Calculated properties

With LAK with a full core hole on r²SCAN geometries, we obtain for an O atom (of a hydroxyl; neighbours Ga at 1.91 Å (which has 5 O), In at 2.27 Å (6 O), In at 2.57 Å (6 O); H at 0.982 Å; 0.98 Å from the defect) at interstitial H (charge +1; as a hydroxyl; nearest metals Ga at 2.4 Å, In at 2.5 Å, In at 2.7 Å, In at 2.9 Å and In at 3.0 Å) in amorphous InGaZnO4 (1 eV broadening, energy scale calibrated to ZnO's measured peak) (remark: not checked against measurements; a learned potential made the glass) an O K-edge XANES peak height (absolute cross section, peak 1 of 4) of 1.07 Mb, a X-ray absorption cross-section σ at the 2nd of 4 O K-edge peaks of 1.02 Mb, an O K-edge XAS peak height (absolute cross section, 3rd of 4 peaks) of 0.62 Mb and a maximum cross-section of the 4th of 4 peaks in the O K-edge absorption spectrum of 0.61 Mb.